Computed values

* tetragonal BaCuZr (space group P4/nmm): GGA-PBEsol volume 26.3 Å³/atom
* monoclinic I₄Li₂Mg (space group C2/m): PET-OMat-S (machine-learned potential) volume 34.3 Å³/atom
* tetragonal Al₂AuZr (space group P4/mmm): DFT-LDA volume 16.7 Å³/atom
* tetragonal Ru₃Ta (space group I4/mmm): r2SCAN+SOC volume 14.6 Å³/atom
* ScGaAlN3 (space group I4mm), at 16 GPa: GGA-PBEsol volume 9.2 Å³/atom
* triclinic Cd₂Mg₄SeTe₅ (space group P1): r2SCAN meta-GGA volume 33.0 Å³/atom
* tetragonal Al₃Ga₂Zr (space group P4̄m2): HSE06 hybrid DFT volume 18.1 Å³/atom
* tetragonal Fe₂GeSiY (space group I4mm): r2SCAN meta-GGA (remark: doubtful: it relaxed to a cell whose proportions differ from the given one's by over 8%) volume 16.1 Å³/atom
* Ag2TeBr6 (space group R-3): optB88-vdW volume 29.6 Å³/atom
* cubic AgCl₆Rb₂Sc (space group Fm3̄m): vdW-DF-cx volume 27.2 Å³/atom
* Rb2PdF3Br (space group Amm2): GAM volume 23.8 Å³/atom
* orthorhombic NbO₁₀TaV₂ (space group Amm2): GGA-PBEsol volume 15.5 Å³/atom